Calculated properties

Q: What does DFT (r2SCAN) give for a Sc dopant on a Si site neighboring a F interstitial (Sc_Si–Fᵢ) in 4H-silicon carbide (4H polytype, charge -2, Cs symmetry, local vibrational mode: the 4th highest of 4, mostly of atoms other than the defect's F, in a phonon gap)?
A: The share of the mode's kinetic energy (on a C 2.24 Å from the defect's F, the higher in share of 2 such) is 0.36, the share of the mode's kinetic energy (on a C 2.24 Å from the defect's F, the lower in share of 2 such) is 0.26, the share of the mode's kinetic energy (on a Sc 2.20 Å from the defect's F) is 0.08, the share of the mode's kinetic energy (on a C 2.26 Å from the defect's F) is 0.07, the share of the mode's kinetic energy (on a Si 1.90 Å from the defect's F, the higher in share of 2 such) is 0.05 and the share of the mode's kinetic energy (on a Si 1.90 Å from the defect's F, the lower in share of 2 such) is 0.04.

Task: estimate the DFT (r2SCAN) result for an Al dopant on a Ga site neighboring a B dopant on a Ga site (Al_Ga–B_Ga) in gallium nitride (charge +1, Cs symmetry, local vibrational mode: the 8th highest of 10 found about its light atoms, in a phonon gap) (remark: further local modes may be missing).
Answer: share of the mode's kinetic energy (on an N 1.54 Å from the defect's B) 0.24, share of the mode's kinetic energy (on the defect's B) 0.19, share of the mode's kinetic energy (on an N 1.53 Å from the defect's B, the higher in share of 2 such) 0.19 and share of the mode's kinetic energy (on an N 1.53 Å from the defect's B, the lower in share of 2 such) 0.17

Q: What does DFT (r2SCAN) give for an O dopant on a P site neighboring a Si dopant on an In site (O_P–Si_In) in indium phosphide (charge +2, Cs symmetry, local vibrational mode: the highest of 7 found about its light atoms, mainly a stretch of Si-O) (remark: the defect has a further local mode, which wasn't calculated)?
A: The share of the mode's kinetic energy (on the defect's O) is 0.63, the share of the mode's kinetic energy (on the defect's Si) is 0.37 and the angle of the motion from a ⟨111⟩ direction (for the defect's O) is 11 degrees.

Task: estimate the DFT (r2SCAN) result for a Cu dopant on a Ga site neighboring a H interstitial (Cu_Ga–Hᵢ) in gallium arsenide (charge -1, C3v symmetry, local vibrational mode: the 2nd highest of 2, a bend or wag of H across its bonds to As and Cu, 2-fold degenerate) (remark: less sure, as it changed much with one k-point).
Answer: share of the mode's kinetic energy (on the defect's H) 0.90 and share of the mode's kinetic energy (on an As 1.54 Å from the defect's H) 0.04

Task: estimate the DFT (r2SCAN) result for an Al dopant on a La site neighboring a Ge dopant on a La site (Al_La–Ge_La) in hexagonal lanthanum oxide (charge -3, at a 4-fold site of O, C1 symmetry, local vibrational mode: the highest of 4, mainly a stretch of O-Al).
Answer: share of the mode's kinetic energy (on an O 1.75 Å from the defect's Al) 0.55, share of the mode's kinetic energy (on the defect's Al) 0.41 and angle of the motion from the c axis (for the defect's Al) 64 degrees

Q: What does DFT (r2SCAN) give for substitutional S neighboring a H interstitial (S_Ge–Hᵢ) in germanium (at the measured lattice, charge +1, C3v symmetry, local vibrational mode: the 2nd highest of 3, a bend or wag of H across its bond to Ge, 2-fold degenerate) (remark: the cell may be too small)?
A: The share of the mode's kinetic energy (on the defect's H) is 0.97.